When Al(CH3)F2 adsorbed on Ru(0001) is calculated with r2SCAN+rVV10//rev-vdW-DF2 (remark: the same calculation in rev-vdW-DF2 missed its lab check on binding energies; some starts fell apart, so it may be short-lived), the ΔG_ads (harmonic approximation, 200 °C, 10 Pa) is -0.54 eV, the ΔG_ads (harmonic approximation, 300 °C, 10 Pa) is -0.28 eV and the ΔG_ads (harmonic approximation, 400 °C, 10 Pa) is -0.02 eV.
We ran r2SCAN on a Zn atom (with a share of the trapped electrons; neighbours O at 1.89, 1.98 and 2.00 Å; nearest metal In at 2.68 Å; 2.27 Å from the defect) at an O vacancy holding one H (charge -1; as H on metal; the missing O was bonded to 1 In, 1 Ga and 2 Zn; nearest metals Ga at 2.0 Å, In at 2.1 Å, Zn at 2.3 Å, Zn at 2.4 Å and In at 3.6 Å) in amorphous InGaZnO4 (remark: not checked against measurements; a learned potential made the glass; it may ionize in a larger cell; metals trap two of the electrons, and in HSE06 such forms are almost never as stable as charge +1; without the cell's charged background, about 0.2 eV higher per unit of positive charge; with the core hole its sign may differ) and found that its initial-state contribution to the Zn 1s binding energy shift from the average over Zn atoms in the defect-free film is 0.24 eV and its initial-state chemical shift of the Zn 1s XPS binding energy from the same atom's defect-free value is 0.00 eV.
When interstitial Pd in HfO2 (space group Pca21) (in the lowest form on its migration path) is calculated with PBEsol (remark: a rival form or path lies close; not checked against measurements), the lowest of the three principal elastic dipole components, charge +2, Fermi level pinned to the VBM (positive = lattice dilation) is 16.4 eV, the elastic dipole tensor, middle principal component, q = +2, EF at VBM, positive if the defect expands the lattice is 19.5 eV and the elastic dipole tensor, max. principal value (q = +2, EF at VBM, > 0 for expansion) is 32.9 eV.
When an adsorption layer of CH₃ on the (210) facet of HfSi (silicon termination, cell edges b < c < a) (slab cell with a surface area of 1.07 nm²) is calculated with RPBE//rev-vdW-DF2 (remark: not checked against measurements; at best metastable in rev-vdW-DF2; a forced packing, past saturation), the mean energy of adsorption per adsorbed species at 13.1 nm⁻² (more negative = stronger binding, zero = unbound) is -0.44 eV.
We ran r2SCAN+rVV10 on the reaction Cl* + H* → HCl(g) (recombinative desorption) at two bonded surface atoms (Ga-Cl and N-H) on otherwise clean GaN(10-10) (1.32 nm² cell) (remark: this method missed its lab check on barriers; no saddle was found) and found that its ΔE‡ is 3.18 eV.
We ran transition-state theory on optB88-vdW//r2SCAN+rVV10 on the reaction [C2H3O2]* + MoCl5 → Cl* + [C2H3O2]MoCl4* at a full inhibitor layer of acetic acid (bound by AcOH + OH* → C2H3O2* + H2O; 5.6 per nm²), less one molecule per cell, on Cu₂O(100) with a bridging OH density of 5.6 nm⁻², as a model of the native oxide on Cu (surface cell area 1.43 nm², p = 10 Pa) (remark: not checked against measurements; from a constrained structure, not a true saddle; in the adsorbed product the ligand only bridges to the surface; the constraint may raise the top; the product can fall back, so it assumes a further step that takes 1 s; with estimated vibrations) and found that its log10(r_net / s⁻¹) per site at 250 °C, competing reactions neglected is -0.7, its log10(r_net / s⁻¹) per site at 400 °C, competing reactions neglected is -3.6 and its log10(r_net / s⁻¹) per site at 550 °C, competing reactions neglected is -5.5.
We ran transition-state theory on rev-vdW-DF2//r2SCAN+rVV10 on the reaction Ru(dmbd)(CO)3 → Ru(dmbd)(CO)2* + CO* (dissociative adsorption; dmbd = 2,3-dimethylbutadiene) on adsorbate-free W(110) (in-plane supercell area 1.13 nm²) (remark: r2SCAN+rVV10 missed its lab check on barriers) and found that its log10[k(100 °C)/s⁻¹], starting from the adsorbed state is 3.5, its log10[k(200 °C)/s⁻¹], starting from the adsorbed state is 5.5, its log10[k(300 °C)/s⁻¹], starting from the adsorbed state is 6.8 and its log10[k(400 °C)/s⁻¹], starting from the adsorbed state is 7.7.
We ran r2SCAN-D4/SMD//B3LYP-D4 on H₃PO₄-induced Ta–N bond rupture in the oxidized tantalum nitride surface model TaO(OH)₂-NHTaO(OH)₂ under aqueous conditions (pathway with the entering group first bound to the metal, at 1 M etchant with 3 more explicit waters) (remark: this method missed its lab check; includes the metal's uptake of water; the metal may hold too few waters; forms with a further bridge, which can be much lower, were left out) and found that its ΔG of the reactant complex vs. separated reactants (25 °C) is -95.5 kJ mol⁻¹, its free energy of the Ta–O bond-forming transition state TS1 relative to the isolated reactants at 25 °C is -76.3 kJ mol⁻¹, its Gibbs free energy change from the separated reactants to the bond-intact intermediate bearing a new non-water ligand on the metal center at 25 °C is -126.6 kJ mol⁻¹, its ΔG(isolated reactants → transition state 2) for cleavage of the Ta–N bond at 25 °C is -84.5 kJ mol⁻¹ and its relative Gibbs energy of the post-reaction complex (25 °C, separated reactants as zero) is -172.3 kJ mol⁻¹.